First-principles data

HSE06-D3(BJ)//r²SCAN+rVV10 run on amorphous Al2O3 with 7.2 OH per nm², reaction O-H* + MoO2Cl2 → O-MoO2Cl* + HCl at a full inhibitor layer of hexafluoroacetylacetone (enol) (bound by Hhfac + OH* → C5HO2F6* + H2O; 2.7 per nm²), less one molecule per cell,, 1.11 nm² cell (remark: not checked against measurements; one patch of a glass that a learned potential made; the slab has a lower form) finished: ΔETS (vs. separated reactants) = 0.05 eV, Ea from the adsorbed state = 0.66 eV, energy of the adsorbed products relative to the separated reactants = -0.18 eV, ΔE, separated reactants → separated products = -0.09 eV
rev-vdW-DF2 on r²SCAN+rVV10 geometries run on organosilicate glass (SiCOH) with 25% of the bridging O atoms replaced by CH2 (Si32C16O48H32 supercell), reaction Si-C + HF → Si-F + H-C of one molecule with one Si-C bond, lowest found in a search over such bonds (remark: barely checked against measurements; the glass is a bond-switching model; probably about 0.2 eV too low, to judge by coupled cluster on molecules) finished: relative TS energy ΔETS (w.r.t. the gas-phase reactant and guest-free glass) = 1.13 eV
rev-vdW-DF2 on r²SCAN+rVV10 geometries run on a-SiCN:H (39 at.% H, Si36N22C28H54), reaction Si-H + HBr → Si-Br + H2 of one molecule with one Si-H bond, lowest found in a search over such bonds (remark: barely checked against measurements; the glass is a bond-switching model; probably about 0.2 eV too low, to judge by coupled cluster on molecules) finished: relative TS energy ΔETS (w.r.t. the gas-phase reactant and guest-free glass) = 0.32 eV
r²SCAN+rVV10 run on bare tungsten(110), reaction WCl5 → WCl4* + Cl* at a full inhibitor layer of acetylacetone (enol) (bound by Hacac → C5H7O2* + ½ H2; 2.7 per nm²), less one molecule per cell,, 1.48 nm² cell (remark: not checked against measurements) finished: ΔETS (vs. separated reactants) = -5.85 eV, Ea from the adsorbed state = 0.29 eV, energy of the adsorbed products relative to the separated reactants = -5.87 eV